DFT results

Si-site Mo at the (011) twin boundary in the C54 phase of TiSi<sub>2</sub>, one solute atom per 1.13 nm², with a the shortest axis and c the longest | DFT (r2SCAN) (remark: not checked against measurements) | energy change on moving the solute from a substitutional site in bulk TiSi<sub>2</sub> to the most stable segregation site: -0.36 eV